Simulation summary

- Sc2TiAlC (P4/mmm): PBEsol bulk resistivity at room temperature 30.9 μΩ cm
- Ca2PtPd (#123): PBEsol bulk resistivity at room temperature 7.3 μΩ cm
- HfRh2Zn (#225), in the unit cell of HfAu2Zn: r²SCAN bulk resistivity at room temperature 24.7 μΩ cm
- LiCu2Ge (#225): PBEsol bulk resistivity at room temperature 6.7 μΩ cm